DFT results

Q: What does PBEsol give for Ru3IrGa4 [Im-3m]?
A: The bulk modulus is 233 GPa.

Q: What does AM05 give for Ru2AlSi2 [P-3m1]?
A: The E_f is -0.44 eV atom⁻¹.

Task: estimate the r2SCAN+rVV10 result for HfVSe2Te2 [P-3m1] (remark: doubtful: it includes the strain energy of another functional's geometry).
Answer: E_f -0.83 eV atom⁻¹

Q: What does HSE06 give for Zn3Te2Se [Immm] (remark: without LO-TO splitting)?
A: The highest optical phonon frequency at Γ is 139 cm^-1.

Q: What does HSE06 give for Y3AuAg2 [P-3m1]?
A: The frequency of the lowest Γ-point optical mode (negative values denote imaginary frequencies) is 45.53 cm^-1.

Q: What does HSE06 give for CaLa2O4 [Fd-3m]?
A: The calculated VBM–CBM gap is 5.27 eV.

Q: What does PET-OMat-S (machine-learned potential) give for Cd3ZnTe4 [P3m1]?
A: The cell volume per atom is 34.6 Å³ per atom.

Q: What does r2SCAN+D3(BJ)-ATM give for Na2Ag2Cl3Br [P4/mmm]?
A: The calculated VBM–CBM gap is 1.62 eV.